First-principles data

| Crystal | Space group | Case | Functional | Remark | Resonant frequency of phonon–defect scattering [THz] |
|---|---|---|---|---|---|
| 4H-SiC | - | Er_{Si} defect, 4H polytype, quasicubic silicon site, -1 charge state | r2SCAN + T-matrix | not checked against measurements; the defect's scattering is probably a little low; a weak resonance can come from the cell's size | 3.1 |
| C | Fd-3m | Zr on C's site, neutral | HSE06 (partly with r2SCAN force constants) + T-matrix | not checked against measurements; from a small supercell, whose images affect the defect strongly | 5.5 |
| wurtzite AlN | - | As_{N} defect, defect charge +1, spin magnetic moment 1 μ_B | r2SCAN + T-matrix | not checked against measurements; the defect's scattering is probably a little low; a weak resonance can come from the cell's size; leaves out scattering by the defect's spin or reorientation | 3.4 |
| beta-Si3N4 | - | As_{i} defect, defect charge +2, spin magnetic moment 1 μ_B | HSE06 (partly with r2SCAN force constants) + T-matrix | not checked against measurements; the defect's scattering is probably a little low; a weak resonance can come from the cell's size; leaves out scattering by the defect's spin or reorientation; this method makes the pure crystal's conductivity far too high; rough, as an atom is too loosely held to be harmonic | 1.7 |